Simulation summary

PW91 predicts that the (001) surface of W2Mo [Fmmm] (20.0 Å film) has a near-Fermi-level density of states (DOS, window half-width ≈ 0.2 eV) of 0.638 states/eV per atom.
revPBE+D3 predicts that the (110) surface of rutile GeO2 [P42/mnm] (12.5 Å film) (remark: doubtful: it includes the strain energy of another functional's geometry) has a specific surface energy of 1.12 J/m².
r2SCAN predicts that a nitrogen-for-oxygen substitution (next to 1 Hf and 1 Zr) in HfZr$_{3}$O$_{8}$ [I-42m] (1/16 substitution) has a largest local magnetic moment (spin contribution) of 0.500 μB.
PBEsol predicts that a chlorine-for-sulfur substitution (site 3 of 3) in KLaSiS$_{4}$ [P2$_{1}$/m] (12.5% Cl-doped) has a total spin moment per cell of 1 μB and a largest local magnetic moment (spin contribution) of 0.178 μB.
When undoped HfO2 (monoclinic, P21/c) is measured, the band gap is 5.8 eV. HSE06 gives a neutral vacancy on the oxygen sublattice (4-fold site) in m-HfO$_{2}$ (supercell of 24 atoms) a calculated widest gap in the density of states around E$_{F}$ of 2.701 eV and a calculated ε(lowest unoccupied) − ε(highest occupied) of 2.343 eV.
PBEsol gives the Ca$_{3}$Au(100) surface [Pnma] (slab thickness = 11.7 Å) a calculated E$_{gap}$ of 0.00 eV.
r2SCAN+D3(BJ) predicts that a nitrogen-for-oxygen substitution in AlOCl [Pmmn] (1/8 substitution) has a ΔE$_{sub}$ of 5.55 eV.
PBE predicts that a neutral oxygen interstitial in PdHf$_{2}$ [Fm-3m] (supercell of 24 atoms) has a near-Fermi-level density of states (DOS, window half-width ≈ 0.4 eV) of 1.239 states/eV per atom.
PBE gives the (10-10) surface of Be2Cr [P63/mmc] (10.9 Å film) (remark: doubtful) a specific surface energy of 3.37 J/m².
As measured, bulk AlN (adamantine, P63mc) has a band gap of 6.2 eV (300 K). HSE06@PBE predicts that the wurtzite AlN(10-10) surface [P6$_{3}$mc] (slab thickness = 8.1 Å) has a calculated E$_{gap}$ of 3.77 eV.
r2SCAN gives a neutral tin antisite on the germanium site (site 1 of 3) in SnGe [P3m1] (in the germanium-rich limit, using a cell of 24 atoms) an energy of formation of -0.07 eV.
PBE0 predicts that the thortveitite-type Cd$_{2}$V$_{2}$O$_{7}$(110) surface (slab thickness = 11.1 Å) has an EA of 3.75 eV.
LDA gives Ag substituting for Ti in HfTiC2 [R-3m] (1 in 7) a near-Fermi-level density of states (DOS, window half-width ≈ 0.4 eV) of 0.221 states/eV per atom.
PBE+D3(BJ) predicts that HfSSe [C2/m] has a hole effective mass m$_{h}$* harmonically averaged over directions of 0.355 m₀.
PBEsol predicts that N substituting for O (site 4 of 4) in Y2TaNbO8 [C2] (1 in 16) has a cell parameter a of 7.020 angstrom, a unit cell dimension b of 10.93 angstrom, a length of lattice vector c of 5.063 angstrom, a mean dopant–nearest-neighbour distance of 1.928 angstrom and a per-atom volume change ΔV/V$_{0}$ of 0.787 %.
PBE0@PBE predicts that Li2HfN2 [P-3m1] has a calculated smallest direct gap of 4.605 eV.